Computed values

## gas-phase reaction TiMe4 + HF → TiMe3F + CH4
transition-state theory on CCSD(T)//PBE0-D3(BJ) results
remark: not checked against measurements; the reactants first form a complex; the barrier from the reactants' complex may be much higher
log10(k′/s⁻¹), with k′ the pseudo-first-order rate constant at 100 Pa co-reactant and 200 °C: 3.6
log10(k′/s⁻¹), with k′ the pseudo-first-order rate constant at 100 Pa co-reactant and 300 °C: 3.5
log10(k′/s⁻¹), with k′ the pseudo-first-order rate constant at 100 Pa co-reactant and 400 °C: 3.5